Crystal & Symmetry & System & Method & Remark & Result \\
\hline
solid Al2(tBu)4(N2H4)(N2H2) & - & molecular crystal, space group C2/c, 2 formula units per primitive cell & rev-vdW-DF2 & - & density 1.092 g/cm³; lattice constant along the unique axis 5.751 Å \\
a-InGaZnO$_{4}$ (cooling rate 270 K/ps) & - & O atom (bonded to 2 In and 1 Ga at 1.84 to 2.17 Å), defect-free, quenched sample 1 & LAK on r2SCAN geometries & such values missed their lab check; a learned potential made the glass & quadrupole coupling C_Q of ¹⁷O 5.82 MHz \\
adsorbate-free Mo(110) & - & Si atom (in ClH2Si; bonded to 2 H and Cl, and to 3 Mo of the surface) of the adsorbed product of the step SiH2Cl2 → SiH2Cl* + Cl*, coverage 0.89 per nm² & PBEsol ΔSCF on r2SCAN+rVV10 geometries & not checked against measurements; the product may have lower forms & core-level Si 2p3/2 binding-energy shift (relative to Si bonded to 2 H and 2 Cl in gaseous SiH2Cl2, after adding the adsorbate-free surface's work function) -3.59 eV \\
Co + Re system (two neutral atoms in free space) & - & lowest electronic state found, relative to the separate atoms & scalar-relativistic LDA & not checked against measurements; lacks spin-orbit coupling, which matters here & interaction energy (1.6 Å apart) 0.276 eV; interaction energy (1.8 Å apart) -3.163 eV; interaction energy (2 Å apart) -3.752 eV \\
H$_{2}$* dissociation to 2 H* on the Rh(111) surface covered with 2.5 EtCp per nm² & - & 1.57 nm² cell & harmonic transition-state theory on optB88-vdW//rev-vdW-DF2 & the same calculation in rev-vdW-DF2 missed its lab check on clean surfaces' barriers; an adsorbed state may be short-lived; it may split as it lands & log10 of the forward rate constant in s⁻¹ (200 °C) 10.0; log10 of the forward rate constant in s⁻¹ (300 °C) 10.1; log10 of the forward rate constant in s⁻¹ (400 °C) 10.2 \\
β-silicon carbide & - & point defect Na$_{\mathrm{i}}$, charge +1 & r²SCAN & - & distance from Na to C (the 4 nearest C) 1.99 Å; stretching force constant between Na and C (the 4 nearest C) 12.1 eV/Å²; distance from Na to Si (the 6 nearest Si) 2.32 Å; stretching force constant between Na and Si (the 6 nearest Si) 7.6 eV/Å² \\
HfO$_{2}$, tetragonal, S.G. P42/nmc, cation sites 12.5% Sc and 12.5% Nb & - & stress-free, one quasi-random Hf24Sc4Nb4O64 cell & r2SCAN+rVV10 & - & effective coordination number of O 3.2; mean bond length of O 2.108 Å \\
an antiparallel bilayer of SnSe2 sliding from AbC AcB to AbC BaC stacking & - & under a vertical pressure of 8 GPa, sites lettered from the bottom, anions in capitals & optB86b-vdW & not checked against measurements; sensitive to the choice of valence shells & sliding barrier 100.03 meV per unit cell; sliding barrier per area 7.870 meV/Å²; peak interlayer shear stress 1775 MPa \\
α-cristobalite SiO2(101) with 4.9 single silanols per nm² & - & C atom (in C6H19BHfN3O2; bonded to 3 H and N; one of 6 alike) of the adsorbed product of the step B-O-H* + Hf(NMe2)4 → B-O-Hf(NMe2)3* + HNMe2 (earlier: BCl3 binds at O-H and loses Cl as HCl, then H2O replaces the grafted group's Cl with OH, releasing HCl (twice)), coverage 0.61 per nm² & r2SCAN ΔSCF on r2SCAN+rVV10 geometries & not checked against measurements; the product may have lower forms & core-level C 1s binding-energy shift (relative to C bonded to 3 H and N in gaseous Hf(NMe2)4) -0.22 eV; initial-state part of the C 1s shift (relative to C bonded to 3 H and N in gaseous Hf(NMe2)4) 0.24 eV; final-state (screening) part of the C 1s shift (relative to C bonded to 3 H and N in gaseous Hf(NMe2)4) -0.46 eV \\
elementary step Mo(NH$_{2}$)Br$_{4}$* → MoBr$_{4}$* + NH$_{2}$* on the Mo/N termination of β-Mo$_{2}$N(001) & - & - & rev-vdW-DF2 & - & Mo-N distance in the transition state (breaking bond) 2.50 Å; magnitude of the transition state's imaginary frequency (rigid slab) 184 cm-1; net Bader charge on the adsorbate in the transition state -1.34 e; zero-point correction to the forward barrier -0.03 eV \\
a-In-Ga-O (cation ratio In:Ga = 1:5) & - & O atom (bonded to 1 In and 2 Ga; 3.32 Å from the defect) at an O vacancy (charge +2; the missing O was bonded to 1 In and 2 Ga; nearest metals Ga at 2.0 Å, In at 2.4 Å, Ga at 2.5 Å, Ga at 3.4 Å and Ga at 3.7 Å) & LAK on r2SCAN geometries & such values missed their lab check; a learned potential made the glass; the structure isn't a minimum in HSE06; includes a lasting rearrangement of the glass & quadrupole coupling C_Q of ¹⁷O 4.68 MHz \\
otherwise H-covered Si(001)-2×1 & - & reaction AlCl3(g) → AlCl2* + Cl* (dissociative adsorption) at the two atoms of one dimer (bare Si and bare Si), 2.36 nm² cell & r2SCAN+rVV10 & its k-points omit Γ, so the gap may be too wide & calculated gap of the thin slab with its surface states (before the step) 1.17 eV; calculated gap of the thin slab with its surface states (with the products adsorbed) 1.96 eV \\
pristine (100) surface of TiN & - & reaction [C2H6N]* + RuCp2 → C5H5* + [C2H6N]Ru(C5H5) (RuCp2 = bis(cyclopentadienyl)ruthenium) at a full inhibitor layer of bis(dimethylamino)dimethylsilane (bound by SiMe2(NMe2)2 → SiC4H12N* + C2H6N*; 1.1 per nm²), 1.78 nm² cell & optB88-vdW//r2SCAN+rVV10 & not checked against measurements; a structure isn't fully relaxed; from a constrained structure, not a true saddle & transition-state energy (relative to the separated reactants) 2.87 eV \\
gas-phase reaction Si(NMe2)3(StBu) → Si(NMe2)3(SH) + Me2C=CH2 & - & - & ωB97M-V//PBE0-D3(BJ) & not checked against measurements & reaction enthalpy at 298 K 66.6 kJ/mol; Gibbs energy of reaction at 298 K and 1 bar 6 kJ/mol; Gibbs energy of reaction at 500 K and 1 bar -37 kJ/mol; Gibbs energy of reaction at 700 K and 1 bar -78 kJ/mol \\
adsorbate-free Ru(0001) & - & Cl atom (in Cl3Ti; bonded to Ti, and to 2 Ru of the surface) of the adsorbed product of the step TiCl4 → TiCl3* + Cl*, coverage 0.99 per nm² & r2SCAN on r2SCAN+rVV10 geometries & the product may have lower forms & Bader charge of Cl (ground state) -0.60 e; Bader charge of Cl (with the core hole, counting its charge) -0.07 e; adsorbate's gain of Bader electrons with the core hole (which overstates the charge transfer) 0.61 \\
α-titanium silicon carbide & - & r2SCAN structure & PBEsol + Boltzmann transport with a constant mean free path & not checked against measurements & transverse orbital magnetoresistance Δρ/ρ (averaged over three axes, with field times mean free path at 100 T nm) 1.0 %; transverse orbital magnetoresistance Δρ/ρ (averaged over three axes, with field times mean free path at 1000 T nm) 20 %; longitudinal orbital magnetoresistance Δρ/ρ (averaged over three axes, with field times mean free path at 100 T nm) 0.38 %; longitudinal orbital magnetoresistance Δρ/ρ (averaged over three axes, with field times mean free path at 1000 T nm) 5.4 % \\
adatom of Mo on free-standing monolayer MoS2 (2H) under 2% biaxial compression & - & - & dielectric-dependent range-separated hybrid r2SCAN & - & most stable charge with Fermi level in mid gap 1 e; highest stable charge 1 e; lowest stable charge -1 e \\
C interstitial in the (211) twin boundary of WSi$_{2}$ with the C11b structure & - & one solute atom per 0.85 nm² & RPBE & not checked against measurements & Rice-Wang change in the work of separation per solute atom (negative if embrittling) (solute at its most stable site on either fracture surface) -1.19 eV \\
gaseous HfCl4 & - & - & PBE0-D3(BJ) & - & dipole moment 0.00 D; HOMO energy -9.70 eV; calculated HOMO-LUMO gap 7.60 eV; zero-point energy 12.5 kJ/mol; standard entropy at 298 K 368 J/(mol K) \\
aqueous-phase reaction in which peroxyacetic acid oxidizes the Ge-Ge bond of the germanium model cluster Ge(GeH$_{3}$)$_{3}$-GeH$_{3}$ & - & 3 further explicit waters, etchant at 1 mol/L, one-step oxidation & ωB97M-V/SMD//B3LYP-D4 & this method missed its lab check; B3LYP-D4 and ωB97M-V disagree, so the saddle may be misplaced; probably too high, as this functional overestimates saddles with a long O-O bond; ωB97M-V's barriers for Ge and SiGe are far above those from measured etch rates & gas-phase electronic part of the Gibbs energy barrier at 25 °C 143.6 kJ/mol; continuum solvation part of the Gibbs energy barrier at 25 °C -45.0 kJ/mol; zero-point part of the Gibbs energy barrier at 25 °C -1.3 kJ/mol; thermal enthalpy part of the Gibbs energy barrier at 25 °C 4.5 kJ/mol; entropic (-TΔS) part of the Gibbs energy barrier at 25 °C 48.2 kJ/mol \\
wurtzite AlN with Ga on 8.33% of the cation sites and Lu on 8.33% of the cation sites & - & stress-free, one quasi-random Al40Ga4Lu4N48 cell & PBEsol & the same calculation in HSE06 missed its lab check & calculated band gap (counting any defect levels) 3.51 eV \\
zincblende Si$_{0.5}$Ge$_{0.5}$ & - & V$_{\mathrm{Si}}$-H$_{\mathrm{i}}$ complex, an ordered alloy, charge -1, spin 1, about C3v symmetry, nucleus: Ge with 4 Si at 2.40 to 2.42 Å, 4.09 Å from the atom with the most spin, mean of 6 alike & HSE06 & the isotropic part lacks core polarization & isotropic ⁷³Ge hyperfine coupling a -4.79 MHz; axial ⁷³Ge hyperfine coupling b (A∥ = a + 2b) -0.95 MHz \\
AlN(10$\bar{1}$0) with NH$_{2}$ and H coadsorbed one per site on all first-layer Al and N atoms respectively & - & band of the rock of NH2 bonded to Al (mixed with the wag of NH2 bonded to Al; the higher in wavenumber of 2 such; one mode per cell) at the reacting site after the step N-H* + HfCl4 → N-HfCl3* + HCl, 0.9 nm² cell & r2SCAN+rVV10 & not checked against measurements; noisy force constants; the product may have lower forms & infrared intensity (per cell, field normal to the surface) 2.8 km/mol \\
ordered Hf$_{0.5}$Zr$_{0.5}$O$_{2}$ & Pc, no. 7 & point defect Ga$_{\mathrm{Hf}}$, net spin 0 μB at charge -1 and 1 μB at charge -2 & DD-r2SCAN & one charge is never the lowest (negative U); from an extrapolated curve; such barriers missed their lab check, and real ones can be far lower & classical capture barrier from the configuration-coordinate curves (electron capture at charge -1) 0.16 eV; Marcus capture barrier (electron capture at charge -1) 0.15 eV \\